We ran r²SCAN on triclinic Pd2Pt2Cu5 (space group P-1) and found that its worst-axis ρ0λ is 17.5 ×10⁻¹⁶ Ω m². When monoclinic Ti6RuAl (space group C2/m) is calculated with r²SCAN, the worst-axis ρ0λ is 21.9 ×10⁻¹⁶ Ω m². When monoclinic Mg5Al7O16 (space group P2/m) is calculated with r²SCAN, the worst-axis ρ0λ is 154 ×10⁻¹⁶ Ω m² and the degree of spin polarization of the current is -100 %. We ran r²SCAN+rVV10 on Y4GeSb2Te (space group P2/m) and found that its worst-axis ρ0λ is 76.9 ×10⁻¹⁶ Ω m². When tetragonal PdCu6Au (space group P4/mmm) is calculated with r²SCAN, the worst-axis ρ0λ is 11.9 ×10⁻¹⁶ Ω m². We ran r²SCAN on monoclinic Sc7Ru3 (space group C2/m) and found that its worst-axis ρ0λ is 28.1 ×10⁻¹⁶ Ω m². We ran r²SCAN on orthorhombic ScAg2Sn (space group Pmmn) and found that its worst-axis ρ0λ is 29.7 ×10⁻¹⁶ Ω m². We ran r²SCAN on rhombohedral Ca3AuZn8 (space group R3m) and found that its worst-axis ρ0λ is 16.5 ×10⁻¹⁶ Ω m². When NdIr4B4 (space group P42/n) is calculated with r²SCAN, the worst-axis ρ0λ is 52.1 ×10⁻¹⁶ Ω m². When NdRu2P2 (space group I4/mmm) is calculated with r²SCAN, the worst-axis ρ0λ is 18.7 ×10⁻¹⁶ Ω m². When rhombohedral Sr3Ag2In7 (space group R-3m) is calculated with r²SCAN, the worst-axis ρ0λ is 23.3 ×10⁻¹⁶ Ω m². We ran r²SCAN on rhombohedral V3Ru3Si2 (space group R3m) and found that its worst-axis ρ0λ is 32.2 ×10⁻¹⁶ Ω m² and its degree of spin polarization of the current is -47 %. When Sr2LaRh9 (space group R-3m) is calculated with r²SCAN, the worst-axis ρ0λ is 30.0 ×10⁻¹⁶ Ω m². When orthorhombic Ti6Zn5Sn (space group Cmmm) is calculated with r²SCAN, the worst-axis ρ0λ is 89.8 ×10⁻¹⁶ Ω m². When Ta4V2Ga3C3 (space group C2/c) is calculated with r²SCAN, the worst-axis ρ0λ is 33.8 ×10⁻¹⁶ Ω m². We ran r²SCAN on orthorhombic Sr2Pd5Sb3 (space group Ibam) and found that its worst-axis ρ0λ is 31.3 ×10⁻¹⁶ Ω m².